Calculated properties

A Na atom occupying a Cd lattice site (Na(Cd)) in ordered Mg0.8Cd0.2Se [No. 156] was studied in the study of a defect (r²SCAN+rVV10, along one configuration coordinate), where its full width at half height of the defect luminescence band at 300 K equals 0.52 eV and its HR factor of the defect equals 37.9.

Mg6HfS8 [Fm-3m] was studied in DFT (r2SCAN), where its mass per unit volume equals 3.42 g/cm3, its decomposition energy ΔE_d (compound minus competing phases) equals 11 meV/atom and its cohesive energy equals 4.37 eV/atom.